Simulation summary

Q: What does r2SCAN meta-GGA give for KRhTe$_{2}$ in P$\bar{3}$m1?
A: The directionally averaged hole effective mass (harmonic mean) is 0.651 m₀.

Q: What does DFT-LDA give for Al$_{4}$N$_{3}$P in Pm?
A: The directionally averaged hole effective mass (harmonic mean) is 0.368 m₀.

Q: What does r2SCAN meta-GGA give for KN$_{3}$ in R$\bar{3}$m?
A: The directionally averaged hole effective mass (harmonic mean) is 2.340 m₀.

Task: estimate the DFT (PBEsol) result for ordered In$_{0.25}$Al$_{0.75}$As in Pm (using the InAl$_{3}$P$_{4}$ cell parameters).
Answer: directionally averaged hole effective mass (harmonic mean) 0.279 m₀

Q: What does HISS give for ordered MgS$_{0.25}$Te$_{0.5}$Se$_{0.25}$ in Pm (remark: doubtful)?
A: The directionally averaged hole effective mass (harmonic mean) is 0.458 m₀.

Task: estimate the OFR2 result for ordered Mg$_{0.5}$Hg$_{0.5}$O in C2/c.
Answer: directionally averaged hole effective mass (harmonic mean) 1.088 m₀

Q: What does SOGGA give for CaMgTi$_{2}$O$_{6}$ in R3 (remark: doubtful)?
A: The directionally averaged hole effective mass (harmonic mean) is 1.939 m₀.

Q: What does vdW-DF3-opt1 give for ordered CdGeP$_{1.5}$As$_{0.5}$ in C2?
A: The directionally averaged hole effective mass (harmonic mean) is 0.081 m₀.